DFT results

Q: What does r2SCAN+rVV10 give for Cu_3 cluster on clean NiSi(010), Miller index in the Pnma setting (b = shortest axis) (lowest-energy isomer located, incl. any surface reaction) (remark: may include a change of the surface itself; it reacts with the surface, and a lower structure may well be missing; the thin slab distorts; the surface is metastable, as it has a lower form)?
A: The shortest Cu-Cu distance in the cluster is 2.79 angstrom and the total Bader charge of the cluster is -0.01 e.

Q: What does r2SCAN+rVV10 give for Cu_5/IrO2(110) (clean surface) (most stable flat-lying geometry) (remark: may include a change of the surface itself; the thin slab distorts)?
A: The shortest Cu-Cu distance in the cluster is 2.41 angstrom, the shortest distance to a surface O atom is 1.92 angstrom, the total Bader charge of the cluster is 2.05 e, the net spin magnetisation of the cluster by Hirshfeld partitioning is 0.0 Bohr magnetons and the cluster/support interaction energy with the isolated cluster kept at its adsorbed geometry (positive for attraction) is 11.92 eV.